{"formula": "Ba2ZnWO6", "sg": "Fm-3m", "experiment": "static permittivity 29.1 (ceramic, at 6.8 GHz, sintered at 1330 C)", "xc": "GGA-PBEsol", "ε(0)": 30.7}
{"formula": "antifluorite Li2Te", "sg": "Fm-3m, No. 225", "xc": "GGA-PBE", "ε(0)": 8.7}
{"formula": "ZnSe", "sg": "P6222, No. 180", "experiment": "ZnSe (F-43m): static permittivity 9.1 (unclamped)", "xc": "GGA-PBEsol", "remark": "doubtful", "ε(0)": 16.8}
{"formula": "K2NiF4-type Ca2SiO4", "case": "ε_biax = +2% in the (110) plane", "xc": "GGA-PBEsol", "ε(0)": 17.7}
{"formula": "ScAlN2", "sg": "P4/mmm, No. 123", "case": "ε_biax = -1% in the (110) plane", "xc": "GGA-PBE", "remark": "doubtful", "ε(0)": 94.8}
{"formula": "t-ZrO2", "case": "at a pressure of 6 GPa", "experiment": "ZrO2 (tetragonal, P42/nmc) at ambient pressure: static permittivity 26 (ceramic, 298 K, at 100 kHz)", "xc": "r²SCAN", "ε(0)": 39.5}
{"formula": "quartz (SiO2)", "sg": "P3221, No. 154", "case": "(0001) in-plane biaxial strain of +2.4%, no out-of-plane cell relaxation", "experiment": "unstrained SiO2 (quartz, P3121): static permittivity 4.52", "xc": "GGA-PBE", "ε(0)": 4.5}
{"formula": "CaZnO2", "sg": "P3m1", "case": "-3% biaxial strain in the (11-20) plane", "xc": "LDA", "ε(0)": 9.5}
{"formula": "Mg3SSe2", "sg": "Imm2, No. 44", "xc": "GGA-PBEsol", "ε(0)": 7.1}
{"formula": "Al6SbAs5", "sg": "P3m1, No. 156", "xc": "LDA", "remark": "doubtful", "ε(0)": 11.9}
{"formula": "YGaAl2N4", "sg": "P3m1, No. 156", "xc": "GGA-PBE", "ε(0)": 11.5}
{"formula": "Sr2ZrTiO6", "sg": "I4/m, No. 87", "case": "uniaxial [001] strain of +0.5%", "xc": "r²SCAN", "ε(0)": 73.7}